At the r2SCAN+U level, LuCu3CrTc3O12 [R-3] shows a shear modulus G of 99 GPa and a Young's modulus of 259 GPa.

According to r²SCAN, Li12Zn7CrSi4O24 [Pm, #6] has a shear modulus G of 43 GPa and a Young's modulus of 112 GPa.

At the r²SCAN level, Pa2GeS [P63/mmc] shows a shear modulus G of 34 GPa and a Young's modulus of 94 GPa.

At the r²SCAN level, Al3MoSi2O10 [Pm, #6] shows a shear modulus G of 80 GPa and a Young's modulus of 206 GPa.

At the r²SCAN level, Co2VGa [Fm-3m] shows a shear modulus G of 108 GPa and a Young's modulus of 276 GPa.

At the r²SCAN level, ScGa2AlO6 [R3, #146] shows a shear modulus G of 102 GPa and a Young's modulus of 264 GPa.

At the r2SCAN+rVV10 level, LiAlGe2As4 [I-4] shows a shear modulus G of 34 GPa and a Young's modulus of 85 GPa.

According to r²SCAN, Co2BeGe [P-6m2, #187] has a shear modulus G of 80 GPa and a Young's modulus of 207 GPa.

According to r²SCAN, NiPd3 [Pm-3m, #221] has a shear modulus G of 67 GPa and a Young's modulus of 180 GPa.

At the r²SCAN level, LiMnP [P4/nmm, #129] shows a shear modulus G of 43 GPa and a Young's modulus of 101 GPa.

At the r²SCAN level, BiRuO4 [P2_1, #4] shows a shear modulus G of 62 GPa and a Young's modulus of 160 GPa.

According to r²SCAN, WTeO6 [Imma, #74] has a shear modulus G of 106 GPa and a Young's modulus of 251 GPa.